Q: What does r2SCAN+rVV10 give for GdPSe3S (space group P-1, no. 2)?
A: The ΔE_hull is 5 meV/atom, the E_coh is 4.21 eV/atom and the ρ_calc is 4.85 g/cm3.